formula & symmetry & system & theory & result \\
\hline
ScPt2Si2 & P4/nmm, no. 129 & Zr-on-Sc substitution, 1 out of 8 & DFT-r2SCAN & lattice constant a 3.898 Å; lattice constant c 10.61 Å; mean distance from the doped site to its 16 nearest neighbours 3.150 Å; change in volume per atom -0.241 % \\
Sr2Mo12PS15 & R3, no. 146 & - & DFT-r2SCAN & lattice constant a 9.264 Å; lattice constant c 23.41 Å \\
Sr2Bi2O2S3 & C2/m, no. 12 & - & DFT-HSE06 & lattice constant a 13.14 Å; lattice constant b 3.975 Å; lattice constant c 9.561 Å; density 5.818 g/cm³; mean distance to the nearest neighbour 2.393 Å; β of the conventional cell 124.5 ° \\
stannite Ag2ZnSnTe4 & - & - & DFT-r2SCAN & lattice constant a 6.279 Å; lattice constant c 13.05 Å \\
ordered Mo0.5W0.5O3 & P4mm, no. 99 & vanadium-on-W substitution, 1 out of 4 & DFT-r2SCAN & lattice constant a 5.265 Å; lattice constant c 4.042 Å; mean distance from the doped site to its 5 nearest neighbours 1.821 Å; change in volume per atom -0.446 % \\
CrAl5 & C2/c, no. 15 & Mo-on-Cr substitution, 1 out of 6 & DFT-PBEsol & lattice constant a 8.397 Å; lattice constant b 4.847 Å; lattice constant c 9.041 Å; mean distance from the doped site to its 12 nearest neighbours 2.759 Å; change in volume per atom 0.903 % \\
ZrPbO4 & I41/a, no. 88 & - & DFT-HSE06 & lattice constant a 5.185 Å; lattice constant c 10.72 Å; density 8.353 g/cm³; mean distance to the nearest neighbour 2.077 Å; shortest distance between two atoms 2.067 Å \\
ordered AlAs0.4Sb0.6 & Cm, no. 8 & Si-on-As substitution (site 1 of 2), 1 out of 6 & DFT-r2SCAN & lattice constant a 14.03 Å; lattice constant b 4.207 Å; lattice constant c 10.36 Å; mean distance from the doped site to its 4 nearest neighbours 2.452 Å; change in volume per atom 0.041 % \\
Ca5Ir3O12 & P-62m, no. 189 & Pb-on-Ir substitution, 1 out of 6 & DFT-r2SCAN & lattice constant a 9.414 Å; lattice constant c 3.227 Å; mean distance from the doped site to its 6 nearest neighbours 2.190 Å; change in volume per atom 2.114 % \\
Ti3InN & C2/m, no. 12 & Pb-on-In substitution, 1 out of 6 & DFT-r2SCAN & lattice constant a 9.907 Å; lattice constant b 4.123 Å; lattice constant c 8.194 Å; mean distance from the doped site to its 14 nearest neighbours 3.097 Å; change in volume per atom 0.608 % \\
TaWReS6 & - & Cl-on-S substitution (next to 1 Re and 2 W) in a sheet, 1 out of 30 & DFT-r2SCAN & lattice constant a 3.213 Å; lattice constant b 16.63 Å; height between the outermost atoms 3.333 Å; mean distance from the doped site to its 3 nearest neighbours 2.562 Å; change in area per atom 0.335 % \\
Th3P4-type La3Se4 & - & Zr-on-La substitution, 1 out of 12 & DFT-r2SCAN & lattice constant a 9.093 Å; mean distance from the doped site to its 8 nearest neighbours 3.063 Å; change in volume per atom -0.432 % \\
Sc6Zn5Sn & Cmmm & - & DFT-r2SCAN & lattice constant a 4.764 Å; lattice constant b 14.33 Å; lattice constant c 6.731 Å; density 5.172 g/cm³; mean distance to the nearest neighbour 2.849 Å; shortest distance between two atoms 2.824 Å \\
Hf2AlGe4 & P-4m2 & Zn substituting for Al, 12.5% Zn & DFT-r2SCAN & lattice constant a 3.744 Å; lattice constant c 9.278 Å; mean distance from the doped site to its 4 nearest neighbours 2.470 Å; change in volume per atom -0.224 % \\
Cu2CdGeTe4 & I-42m, no. 121 & As-on-Te substitution, 1 out of 16 & DFT-r2SCAN & lattice constant a 6.132 Å; lattice constant c 12.00 Å; mean distance from the doped site to its 4 nearest neighbours 2.439 Å; change in volume per atom -1.638 % \\
IrO2 & P42/mnm & Pd substituting for Ir, 1 in 8 & DFT-r2SCAN & lattice constant a 4.495 Å; lattice constant c 3.159 Å; mean distance from the doped site to its 6 nearest neighbours 2.023 Å; change in volume per atom 0.279 % \\